According to r²SCAN, Mg3ZnIn (#12) has a reflectance (450 nm) of 88 %, a reflectance (550 nm) of 87 %, a reflectance (633 nm) of 87 % and a reflectance (650 nm) of 87 %. At the r²SCAN level, Ag4Ga2Al (#2) shows a reflectance (450 nm) of 73 %, a reflectance (550 nm) of 75 %, a reflectance (633 nm) of 76 % and a reflectance (650 nm) of 77 %.